Calculated properties

[r²SCAN+rVV10] monoclinic Ba2PtIn (space group Cm): mean Bader basin volume V_Bader of Ba = 46.5 Å3, mean Bader basin volume V_Bader of Pt = 34.9 Å3, mean Bader basin volume V_Bader of In = 34.9 Å3